Formula; Symmetry; Method; Remark; Result
perovskite lanthanum titanium trioxide; Pnma, no. 62; DFT-r2SCAN; only rough, in a semimetal; intermediate principal plasma energy normalized to the largest 0.93
Mo3Cr2MnB4; Amm2; DFT-r2SCAN; -; "ρ_calc 7.95 g/cc; E_hull (compound itself excluded from the hull) 59 meV per atom; cohesion energy 5.57 eV atom⁻¹; density of states at the Fermi level 0.44 per eV per atom"